Computed values

crystal & space group & theory & remark & total magnetic moment per atom [Bohr magnetons per atom] \\
\hline
SbAsF8 & P21/m & r2SCAN+rVV10 & - & 0.0 \\
Pb₄AuRb₃ & Pmmn & DFT (r2SCAN) & - & 0.0 \\
La₂CaAs₂I₂ & R3̄m & DFT-PBE & - & 0.0 \\
ZnPt₅Si & P4/mmm & DFT (r2SCAN) & - & 0.0 \\
CuLuPbS₃ & R3m & r2SCAN+rVV10 & - & 0.0 \\
Mg₃La & Fm3̄m & DFT (r2SCAN) & - & 0.0 \\
lead selenate & I4₁/a & DFT (r2SCAN) & - & 0.0 \\
Cs2AgRhCl6 & P-3m1 & r2SCAN+rVV10 & - & 0.0 \\
CoBi₂O₂F₄ & Cmce & r2SCAN+rVV10 & - & 0.0 \\
Li2GaBO4 & Pc & DFT (r2SCAN) & - & 0.0 \\
In₂CaP₂ & P6₃/mmc & DFT (r2SCAN) & - & 0.0 \\
Fe3Co4Al & Im-3m & DFT-PBE & - & 1.8 \\
copper indium sulfide & Pna2₁ & DFT (r2SCAN) & - & 0.0 \\
Ag3W4O13 & I4/mmm & DFT (r2SCAN) & - & 0.0 \\
vanadium tetrafluoride & Fdd2 & r2SCAN+U+rVV10 & - & 0.2 \\
CdBi₂Se₄ & Fd3̄m & r2SCAN+rVV10 & - & 0.0 \\
Ta₄Si₃ & P6/mmm & DFT (r2SCAN) & - & 0.0 \\
BiNa₆Sb & R3̄m & DFT-PBE & - & 0.0 \\
HfLiON & I4₁md & PBE0 & - & 0.0 \\
Bi₂Tl₃O₄I₃ & P4/mmm & r2SCAN+rVV10 & - & 0.0 \\
SnNb₆Sb & Pm3̄ & DFT-PBE & - & 0.0 \\
CoFeMnAs & F4̄3m & DFT (r2SCAN) & - & 1.2 \\
Au₂AsS₂ & P1̄ & r2SCAN+rVV10 & - & 0.0 \\
K2FeAuF6 & Fm-3m & r2SCAN+U & - & 0.0 \\
BiK₃F₆ & P2₁/c & r2SCAN+rVV10 & - & 0.0 \\
ordered Cs₀.₆Na₀.₂Li₀.₂F & I4mm & r2SCAN0 & - & 0.0 \\
Li₅AsSe & R3m & r2SCAN+rVV10 & - & 0.0 \\
Sc₄C₃ & I4̄3d & DFT (r2SCAN) & - & 0.0 \\
W₂SrP₂ & I4/mmm & DFT (r2SCAN) & - & 0.0 \\
CuYTl₂Te₃ & P6₃/mmc & r2SCAN+rVV10 & - & 0.0 \\
Cu2MoI2Cl3 & Amm2 & r2SCAN+rVV10 & - & 0.0 \\
Al₄CuMn₃ & I4/mmm & DFT (r2SCAN) & the magnetic order is undecided & 0.0 \\